According to HSEsol, GeO₄Zn₂ (space group I-42d) has a calculated energy band gap of 3.87 eV. Experimentally, GeO4Zn2 (willemite, R-3) has a band gap of 4.6 eV.
According to PBE0, CaO₈SrW₂ (space group C2/m) has a calculated energy band gap of 7.33 eV.
According to r2SCAN meta-GGA, hP16-B₃W (space group P6₃/mmc) has a calculated energy band gap of 0.00 eV.
According to r2SCAN+U, CsF₁₂Rb₃V₄ (space group Im-3m) has a calculated energy band gap of 3.49 eV.